HgBrF in Pmmn by r²SCAN+D4 -> atomic volume 23.9 A^3/atom
NaIn2 in Imma by DFT-r2SCAN -> ΔHf -0.24 eV per atom
Cs2KCoF6 in Fm-3m by r²SCAN+U -> atomic volume 18.2 A^3/atom
Na2ZnBr4 in Pnma by r²SCAN+rVV10 -> ΔHf -1.46 eV per atom
Zr2Nb3Se in P4/nmm by isotropic Eliashberg theory in r²SCAN -> r2SCAN-based critical temperature within the isotropic Migdal–Eliashberg formalism 12.0 K
Mn2TiS6 in P-3m1 by DFT-HSE06 -> theoretical lowest direct bandgap 0.98 eV
CaMgAg in Pnma, wavelength: 350, thickness: 10 by PBEsol, from the optical spectrum -> Drude plasma frequency 4.64 eV
Cs3BaHTe2 in I4mm by DFT-HSE06 -> theoretical energy gap 2.70 eV
NiAs-type CuSn by DFT-PBEsol -> volumetric mass density 8.28 g/cc, Fermi-level density of states 0.32 per eV per atom
LiTiIrPt in F-43m by DFT-r2SCAN -> theoretical energy gap 0.00 eV
RbTlTe2O6 in R3m by DFT-HSE06 -> theoretical energy gap 0.43 eV
Li4WO5 in I4 by r²SCAN+U -> net spin moment 0.00 μB per atom